When orthorhombic YPt2Si in #62 (structure relaxed with r2SCAN, axes chosen so that a > b > c) is calculated with r2SCAN + spin-orbit coupling, the G/A (ballistic) across (001) is 0.308 ×10¹⁵ S/m², the G/A (ballistic) across (100) is 0.211 ×10¹⁵ S/m², the G/A (ballistic) across (010) is 0.325 ×10¹⁵ S/m², the G/A (ballistic) across (110) is 0.266 ×10¹⁵ S/m², the G/A (ballistic) across (101) is 0.281 ×10¹⁵ S/m² and the G/A (ballistic) across (011) is 0.305 ×10¹⁵ S/m². We ran r2SCAN with a full core hole on an O atom (neighbours Ga at 1.87 Å (which has 4 O), Zn at 2.01 Å (4 O), In at 2.14 Å (5 O), In at 2.43 Å (5 O)) in low-density amorphous InGaZnO4 (5.53 g/cm³) (undefected host, quenched structure no. 4, broadening width 1 eV, energies corrected to reproduce the experimental peak in ZnO) (remark: not checked against measurements; a learned potential made the glass) and found that its O K-edge σ_abs at peak 1 of 2 is 1.05 Mb and its peak absorption cross section at the oxygen K edge (2nd peak out of 2) is 1.12 Mb. When the Σ7 (21-30)[0001] symmetric tilt grain boundary in hcp Os is calculated with r2SCAN meta-GGA (remark: this method missed its lab check), the GBE is 2.336 J/m² and the areal excess volume is 0.27 Å. When Sc in an interstitial position (Sc_{i}) in Si (charge 0, spin 3/2, about Td symmetry, nucleus: Si with 4 Si at 2.34 to 2.35 Å, 4.54 Å from the atom with the most spin, mean of 12 alike) is calculated with r2SCAN on HSE06 geometries (remark: the ground state is unsure; sensitive to the k-mesh), the Voronoi atomic spin population ρ is 0.016 electrons. We ran HSE06 (partly with r2SCAN force constants) + T-matrix and Boltzmann transport on H on Sb's site in AlSb in F-43m (charge -2, H relaxed off the site, like an interstitial beside a vacancy, no free-carrier scattering, 1e20 defects/cm³) (remark: the same calculation in r2SCAN missed its lab check on dopants that give free carriers; the defect's scattering is probably a little low; from a small supercell, whose images affect the defect strongly; rough, as an atom is too loosely held to be harmonic) and found that its LTC at room temperature with a 20 nm boundary MFP is 3.30 W/m·K, its LTC at room temperature with a 100 nm boundary MFP is 4.90 W/m·K and its LTC at room temperature with a 1000 nm boundary MFP is 5.79 W/m·K. When the reaction W((CH3)3CN)2(N(CH3)2)2(g) + 5 SiH2I2(g) → WSi2(s) + 2 CH3C(CH2)CH3(g) + 2 CH3NCH2(g) + 3 SiI2(g) + 2 H2(g) + 2 NH3(g) + 4 HI(g) is calculated with r2SCAN+rVV10//rev-vdW-DF2 (remark: this method missed its lab check, putting depositions too far uphill), the ΔE_elec of reaction is 9.00 eV, the reaction free energy ΔG(T = 200 °C, pi = 1 bar for each gas) is 2.32 eV, the reaction free energy ΔG(T = 300 °C, pi = 1 bar for each gas) is 1.04 eV and the reaction free energy ΔG(T = 400 °C, pi = 1 bar for each gas) is -0.24 eV. When the reaction Ru(C6H6)(chd)* → Ru(chd)* + C6H6* on Ru(0001) precovered with 7.5 NH per nm² (1.59 nm² cell, chd: 1,3-cyclohexadiene) is calculated with rev-vdW-DF2 (remark: this method missed its lab check on clean surfaces' barriers; the path may rise further; only an estimate, as no saddle converged), the barrier height from the adsorbed reactant to the transition state is 1.48 eV and the ETS − E(gas-phase reactant) is 0.64 eV. When hexagonal CaCdPb in #189 (r²SCAN geometry) is calculated with DFT (PBEsol), the G/A (ballistic) across (0001) is 0.157 ×10¹⁵ S/m², the G/A (ballistic) across (10-10) is 0.180 ×10¹⁵ S/m², the G/A (ballistic) across (11-20) is 0.176 ×10¹⁵ S/m² and the G/A (ballistic) across (10-11) is 0.176 ×10¹⁵ S/m². We ran r2SCAN-D4/SMD//B3LYP-D4 on the aqueous reaction Si(OH)2NH(SiH2NH) (ring cluster model of silicon nitride) + OH⁻ with Si–N cleavage at Si(OH)2-NH (explicit solvation by 3 further H2O, 1 mol dm⁻³ etchant, by an associative mechanism) (remark: this method missed its lab check) and found that its G(reactant complex) − G(separated reactants) at 25 °C is -6.7 kJ mol⁻¹, its ΔG‡(TS1) vs. separated reactants (Si–O formation, 25 °C) is 34.4 kJ mol⁻¹, its free energy ΔG of the reaction intermediate referenced to infinitely separated reactants (adduct, 25 °C) is -8.3 kJ mol⁻¹ and its free energy of the product complex with respect to the isolated reactants at 25 °C is -115.0 kJ mol⁻¹. We ran DD-RSH-CAM on La on Al's site in ScAl7N8 in Cm (an ordered alloy, on the 2a site with 4 N neighbours at a mean 1.91 Å) (remark: less sure for a partly filled d or f shell) and found that its (+1/0) level relative to the valence band maximum is 1.11 eV, its (+1/0) level's depth below the conduction band minimum is 4.90 eV, its (0/-1) level relative to the valence band maximum is 5.84 eV and its (0/-1) level's depth below the conduction band minimum is 0.17 eV. When a substitutional vanadium impurity at the Si site in β-Si3N4 in #176 (M_tot = 1 μ_B at q = 0, M_tot = 2 μ_B at q = -1) is calculated with DD-r2SCAN (remark: such values missed their lab check), the full width at half maximum of the emission band at 0 K for electron capture at charge 0 is 0.64 eV and the full width at half maximum of the emission band at 0 K for hole capture at charge -1 is 0.62 eV. We ran ωB97M(2)//PBE0-D3(BJ) on the gas-phase reaction TaCl2(OH)3 → TaCl2(OH)2 + OH (remark: not checked against measurements) and found that its ΔH_diss(298 K) of the bond is 457.8 kJ mol⁻¹. When SiCl4* dissociation to SiCl3* + Cl* on Si-terminated IrSi(011) (cell axes ordered b < a < c) is calculated with harmonic transition-state theory on r2SCAN+rVV10//rev-vdW-DF2 (remark: the same calculation in rev-vdW-DF2 missed its lab check on barriers), the log10 k_fwd (s⁻¹) at 200 °C is 3.9, the log10 k_fwd (s⁻¹) at 300 °C is 5.4, the log10 k_fwd (s⁻¹) at 400 °C is 6.5, the log₁₀(k_−1/s⁻¹), reverse step, per site with θ = 1 for each reacting adsorbate, T = 300 °C is -11.1 and the log10 of the fraction of gas-phase collisions with the surface that lead to reaction at 300 °C is -6.1. We ran r2SCAN meta-GGA on ZnO (P63mc) with Sb on 6.25% of the Zn sites (2.6×10²¹ cm⁻³) (periodic array of neutral dopants, at the undoped r2SCAN lattice, site symmetry 1, no spin-orbit coupling) (remark: the same calculation in HSE06 missed its lab check; another form is close in energy, and other methods may prefer it) and found that its calculated change in the gap between the host-like VBM and CBM on doping is 0.691 eV. When the gas-phase dissociative ionization e⁻ + AsO2I → AsOI + O⁺ + 2 e⁻ is calculated with B2GP-PLYP-D3(BJ)//ωB97X-D3(BJ) (remark: not checked against measurements), the reaction threshold energy from thermochemistry at 0 K is 16.62 eV. We ran RPBE//rev-vdW-DF2 on AlF* → Al* + F* on Rh(211) (remark: this method puts whole depositions too far uphill) and found that its reaction energy E_rxn, non-interacting separate adsorbates is 1.36 eV. When an isolated slab with 8 metal-atom layers built from bulk ferroelectric Pca21 Hf0.5Zr0.5O2 in the (110) orientation ([001] polar axis, layer-by-layer Hf/Zr ordering, adsorbate-free (1×2) cell) is calculated with one-shot HSE06 on r2SCAN+rVV10 orbitals and geometries (remark: not checked against measurements; the k-mesh can miss a band edge), the ionisation energy I (mean of top and bottom faces) is 6.59 eV, the electron affinity E_vac − EC (avg. of both sides) is 1.37 eV and the calculated bandgap (counting any surface states) is 5.22 eV. When the second transition state in the aqueous cleavage of the Si-B bond of Si(OH)3-BH3⁻ (a cluster model of boron-doped silicon) by OH⁻ (3 further explicit waters, etchant at 1 mol/L, dissociative path; at this point: Si-O forms) is calculated with B3LYP-D4/C-PCM (remark: continuum solvation is poor at so high a charge), the Si–B(leaving group) distance is 2.926 Å, the imaginary-mode frequency νi (magnitude) is 182 1/cm, the Si-O distance (forming bond) is 2.473 Å and the angle θ between the incipient bond and the bond to the leaving group (LG) is 160 degrees. When the surface reaction Ti(CH3)Br3* + H* → TiBr3* + CH4* on the Al-terminated Al3Ti(110) surface is calculated with harmonic transition-state theory on rev-vdW-DF2 (remark: this method missed its lab check on barriers; the program warned about an electronic state), the log₁₀(k_−1/s⁻¹), reverse step, per site with θ = 1 for each reacting adsorbate, T = 300 °C is 0.3. We ran r2SCAN+rVV10//rev-vdW-DF2 on Ir(CO) adsorbed on Ir(111) with a precoverage of 5.8 CO nm⁻² (1.03 nm² surface supercell) (remark: the same calculation in rev-vdW-DF2 missed its lab check on clean surfaces) and found that its formation energy taking Ir(s), CH4(g), H2O(g) and H2(g) as the reference states is 2.72 eV and its ΔE_ads relative to the clean surface (positive = weaker adsorption) is 0.22 eV. We ran r2SCAN with a full core hole on the mean spectrum of 32 random O atoms in non-crystalline In–Ga–Zn oxide with [In]:[Ga]:[Zn] = 5:1:6 (no defects, spectrum broadened by 1 eV and calibrated in energy to the experimental ZnO peak) (remark: such values missed their lab check; a learned potential made the glass) and found that its X-ray absorption onset E_onset at the O K edge (0.25 Mb criterion) is 531.66 eV, its O K-edge absorption centroid position in the 528–548 eV window is 538.42 eV and its X-ray energy at which the O K-edge absorption has its only peak is 534.1 eV. When the reaction AlH2(N(CH3)2)* → AlH(N(CH3)2)* + H* on Al/Ni-terminated NiAl(110) is calculated with rev-vdW-DF2 (remark: this method puts whole depositions too far uphill), the reaction energy E_rxn, non-interacting separate adsorbates is -0.03 eV. We ran B2GP-PLYP-D3(BJ)//ωB97X-D3(BJ) on the gas-phase dissociative electron attachment e⁻ + SiMe(NH2)2 → SiMe(NH2) + NH2⁻ (remark: not checked against measurements) and found that its reaction threshold energy from thermochemistry at 0 K is 2.17 eV. When the F-loss channel forming TeO⁻ in DEA to gaseous TeOF is calculated with ωB97M-V//ωB97X-D3(BJ) (remark: not checked against measurements), the reaction threshold energy from thermochemistry at 0 K is 1.95 eV. We ran ωB97M-V//ωB97X-D3(BJ) on the gas-phase dissociation SbCl2(OMe)⁺ → SbCl2 + OCH3⁺ (rearranged) (remark: not checked against measurements) and found that its dissociation energy at 0 K is 0.40 eV. When wurtzite GaN with Sc on 50% of the cation sites ((0001) film at +2% biaxial strain, one quasi-random Ga24Sc24N48 cell, uniform polarization reversal through the layered hexagonal structure) is calculated with DFT-LDA (remark: the same calculation in r2SCAN+rVV10 missed its lab check; real films switch at far lower fields), the intrinsic coercive field for forward switching, from the steepest slope of the energy path is 8.7 MV/cm and the intrinsic coercive field from the maximum slope of the switching path, backward is 8.6 MV/cm. When Si–O bond cleavage in the borosilicate glass cluster model SiF3–OB(OH)3⁻ by aqueous OH⁻ (explicit solvation by 3 further H2O, 1 mol dm⁻³ etchant, by an associative mechanism) is calculated with ωB97M-V/C-PCM//B3LYP-D4 (remark: this method missed its lab check; continuum solvation is poor at so high a charge), the free energy of adduct intermediate IM3 with respect to the isolated reactants at 25 °C is -26.1 kJ mol⁻¹, the ΔG(isolated reactants → Si–O cleavage TS4) at 25 °C is -6.5 kJ mol⁻¹ and the free energy of the product complex with respect to the isolated reactants at 25 °C is -49.4 kJ mol⁻¹. We ran scalar-relativistic Hartree-Fock on the oxygen–tellurium neutral-atom pair in isolation (zero of energy at infinitely separated atoms, lowest electronic state obtained) (remark: not checked against measurements) and found that its interatomic potential energy U(r) at r = 0.2 Å is 7712.6 eV, its interatomic potential energy U(r) at r = 0.25 Å is 4757.3 eV, its interatomic potential energy U(r) at r = 0.3 Å is 3132.5 eV, its interatomic potential energy U(r) at r = 0.35 Å is 2184.8 eV, its interatomic potential energy U(r) at r = 0.4 Å is 1579.9 eV and its interatomic potential energy U(r) at r = 0.45 Å is 1156.6 eV. When the gas-phase reaction Hf(CH3)2Cp2 + Si(NH2)4 → Hf(NHSi(NH2)3)(CH3)Cp2 + CH4 (second reactant: a molecular model of an amino group; surface modeled: silicon nitride) is calculated with transition-state theory with Eckart tunneling on PBE0-D3(BJ)//ωB97X-D3(BJ) (remark: not checked against measurements), the decadic logarithm of the reaction rate constant in cm³ per molecule per second at 100 °C in the high-pressure limit is -23.9, the decadic logarithm of the reaction rate constant in cm³ per molecule per second at 200 °C in the high-pressure limit is -22.6, the decadic logarithm of the reaction rate constant in cm³ per molecule per second at 300 °C in the high-pressure limit is -21.6 and the decadic logarithm of the reaction rate constant in cm³ per molecule per second at 400 °C in the high-pressure limit is -20.9. When an O atom (neighbours Zn at 2.00 Å (which has 4 O), In at 2.10 Å (5 O), In at 2.16 Å (6 O), In at 2.53 Å (6 O)) in non-crystalline In–Ga–Zn oxide with [In]:[Ga]:[Zn] = 3:1:1 (undefected host, quenched structure no. 4, broadening width 1 eV, energies corrected to reproduce the experimental peak in ZnO) is calculated with r2SCAN with half a core hole (remark: such values missed their lab check; a learned potential made the glass), the X-ray absorption onset E_onset at the O K edge (0.25 Mb criterion) is 531.39 eV, the O K-edge absorption centroid position in the 528–548 eV window is 538.28 eV, the location of the 1st of 3 maxima in the O K-edge absorption cross-section is 533.7 eV, the O K-edge NEXAFS peak energy (2nd peak out of 3) is 536.3 eV and the O K-edge XANES peak position (peak 3 of 3) is 541.8 eV. We ran transition-state theory on r2SCAN+rVV10 on the reaction Si-O + H2O → Si-OH + H-O of one molecule with one Si-O bond in fluorosilicate glass (SiOF) with 7% F (modelled as Si36F8O68) (at one 1.62 Å bond picked as typical, with the attacked Si bonded to 4 O, and the leaving O to 2 Si at an angle of 150° to the bond) (remark: not checked against measurements; the glass is a bond-switching model; may be several orders of magnitude too high; no tunnelling or back reaction) and found that its log10 of the first-order rate constant in s⁻¹ at 25 °C for a molecule adjacent to the bond is -17.3 and its log₁₀ of the pseudo-first-order rate constant per bond in s⁻¹, in equilibrium with gas at 1 bar and 25 °C is -17.4. When CuCl on the (111) surface of copper is calculated with optB88-vdW//rev-vdW-DF2 (remark: the same calculation in rev-vdW-DF2 missed its lab check), the ΔE_ads (negative for stable adsorption) is -2.46 eV and the formation energy relative to Cu(s), HCl(g) and H2(g) is -0.44 eV.